Computed values

Q: What does PET-OMat-S (machine-learned potential) give for Zr₆AuAg intermetallic in I4/mmm?
A: The elastic constant C44 is 70.87 GPa, the Poisson's ratio (Hill average) is 0.326, the longitudinal speed of sound in a polycrystal is 4.328 km/s, the transverse speed of sound in a polycrystal is 2.201 km/s and the elastic Debye temperature is 263.4 K.

Q: What does r2SCAN give for the (101) face of SrCu₄Sn₂ intermetallic in I4/mcm (thickness t = 11.2 Å)?
A: The density of states within about 0.2 eV of the Fermi level is 0.369 states/eV per atom.

Task: estimate the PBEsol result for tetragonal zircon BiVO4 in I41/amd.
Answer: energy of formation -2.02 eV/atom

Task: estimate the LDA+U result for the (112̄0) face of Ta₂VO₆ (tantalum vanadium oxide) in P3̄1m (thickness t = 10.3 Å).
Answer: ionization energy 5.04 eV

Task: estimate the PBEsol result for a (110)-oriented L21 DyAu₂In surface (thickness t = 9.8 Å).
Answer: work function 3.78 eV

Q: What does r2SCAN give for the (110) face of Rh₃Pd intermetallic in P4/mmm (thickness t = 5.7 Å)?
A: The mean distance to the nearest neighbour is 2.633 Å, the distance between the film's outermost nuclei is 3.857 Å and the shortest distance between two atoms is 2.594 Å.

Task: estimate the rVV10 result for substitutional Zr on the Ti site (Zr_Ti) in TiPdTe₄ (titanium palladium telluride) in P3̄m1 (on 1 of 4 sublattice sites).
Answer: substitution energy -0.59 eV

Task: estimate the r2SCAN result for substitutional Pb on the Ag site (Pb_Ag) in AgCo₂GaF₈ (silver cobalt gallium fluoride) in Cmmm (on 1 of 4 sublattice sites) (remark: not the ground state).
Answer: lattice constant a 6.684 Å, lattice constant b 6.868 Å, lattice constant c 6.652 Å, mean distance from the doped site to its 6 nearest neighbours 2.395 Å and change in volume per atom 1.788 %

Q: What does r2SCAN give for a neutral O vacancy (V_O) (3-fold site) in YWO₄ (yttrium tungsten oxide) in C2/c (simulation box of 24 atoms) (remark: doubtful: the average over energy may be far from the value at the Fermi level itself, and can even change the other way)?
A: The density of states within about 0.4 eV of the Fermi level is 0.243 states/eV per atom.

Task: estimate the PET-OMat-S (machine-learned potential) result for a neutral Cu-on-Ag antisite in MgAgCu2 in I-4m2 (32-atom cell, from the pure elements).
Answer: defect formation energy 0.07 eV

Task: estimate the LDA result for substitutional Sb on the P site (Sb_P) in Tl₃PO₄ (thallous phosphate) in P6₃ (on 1 of 4 sublattice sites).
Answer: theoretical widest gap near the Fermi level 2.217 eV and theoretical gap between filled and empty levels 2.217 eV

Q: What does PBEsol+SOC give for the (100) face of YCo₂Ga₂ intermetallic in I4/mmm (thickness t = 4.0 Å)?
A: The surface energy is 1.64 J/m2.